1. SiO2(101) (α-cristobalite, single SiOH: 4.9 nm⁻²), C atom (in C6H17HfN2; bonded to 2 H, N and C; one of 2 alike) of the adsorbed product of the step O-Hf(NEtMe)3* + H2 → O-HfH(NEtMe)2* + HNEtMe (earlier: Hf(NEtMe)4 binds at O-H and loses NEtMe as HNEtMe), adsorbed at an areal density of 0.61/nm²: r2SCAN ΔSCF on r2SCAN+rVV10 geometries (remark: not checked against measurements; the product may have lower forms) core-level C 1s binding-energy shift (relative to C bonded to 2 H, N and C in gaseous Hf(NEtMe)4) -0.22 eV, initial-state part of the C 1s shift (relative to C bonded to 2 H, N and C in gaseous Hf(NEtMe)4) 0.38 eV, final-state (screening) part of the C 1s shift (relative to C bonded to 2 H, N and C in gaseous Hf(NEtMe)4) -0.60 eV